Simulation summary

| Compound | Space group | System | Method | Remark | Substitution energy E_sub [eV] |
|---|---|---|---|---|---|
| SiGe | Cm | Ga substituting for Si (site 4 of 5), 1 in 15 | DFT (PBEsol) | doubtful | 0.35 |